Simulation summary

| Crystal | System | Method | Remark | Result |
|---|---|---|---|---|
| clean, dimerized Si$_{0.5}$Ge$_{0.5}$(100) with p(2x2) dimer buckling | Si atom (bonded to 3 C and Cl) of intact adsorbed SiMe3Cl, adsorbed at a surface density of 0.82 × 10¹⁴ per cm² | r²SCAN on r²SCAN+rVV10 geometries | one random arrangement of the alloy; at best metastable, as a reacted form is lower | Si Bader charge (ground state) 2.79 e; Bader atomic charge q(Si) in the core-hole final state, hole charge counted 1.81 e; number of electrons gained by the adsorbate on core-hole formation from Bader analysis, which overestimates the charge transfer 0.19 |
| monoclinic HfO$_2$($\bar{1}$11) hydroxylated to 2.3 bridged and 2.3 terminal OH groups/nm² | Si atom (bonded to 3 H, and to O of the surface) of intact adsorbed SiH3Cl, adsorbed at a surface density of 0.76 × 10¹⁴ per cm² | r²SCAN on r²SCAN+rVV10 geometries | partly dissociated, with a bond stretched by over 18%; at best metastable, as a reacted form is lower | Si Bader charge (ground state) 2.76 e; Bader atomic charge q(Si) in the core-hole final state, hole charge counted 2.15 e; number of electrons gained by the adsorbate on core-hole formation from Bader analysis, which overestimates the charge transfer 0.35 |
| clean Si(100)-p(2×2) with buckled dimers | surface Si atom (bonded to 3 Si, and to Mo of the adsorbate; 0.4 Å below the adsorbate-free surface's top heavy atom) beside reacted MoO2Cl2 (split into ClMoO2 (on Si) and Cl (on Si)), adsorbed at a surface density of 0.85 × 10¹⁴ per cm² | r²SCAN on r²SCAN+rVV10 geometries | other products may be lower | Si Bader charge (ground state) 0.04 e; Bader atomic charge q(Si) in the core-hole final state, hole charge counted -1.26 e |